With HSE06, we obtain for intermetallic YPd2Al in P6_3/mmc (external pressure of 12 GPa) a volume per atom of 17.2 Å³/atom. Calculations on RbKCa2P2 (rubidium potassium calcium phosphide) in P4mm with r2SCAN yield a volume per atom of 32.2 Å³/atom. With LDA, we obtain for CsCaP in P4/nmm (at 8 GPa) a volume per atom of 26.4 Å³/atom. Calculations on Lu4CNO2 in I4/mmm with r2SCAN yield a volume per atom of 13.3 Å³/atom. With r2SCAN, we obtain for NbNS in Immm a volume per atom of 14.5 Å³/atom. Calculations on Ti6CSb in R-3 with optB88-vdW yield a volume per atom of 16.3 Å³/atom. With LDA, we obtain for MgTlF3 (magnesium thallium fluoride) in Pm-3m a volume per atom of 12.8 Å³/atom. Calculations on Zr3P2O3 in Cmcm with SevenNet-l3i5 (machine-learned potential) yield a volume per atom of 17.8 Å³/atom.